We ran r2SCAN meta-GGA on the Co-doped Σ3 (111)[1-10] coherent twin grain boundary of fcc Cu (substituting for Cu, 6.02 solute atoms per nm²) (remark: the solute's site lies off the boundary plane) and found that its minimum Co-Cu distance is 2.53 Å, its Bader partial charge on the Co solute is 0.19 e, its solute-induced expansion normal to the boundary (relative to the clean boundary) is 0.02 Å and its moment on the Co solute atom is 1.84 μ_B.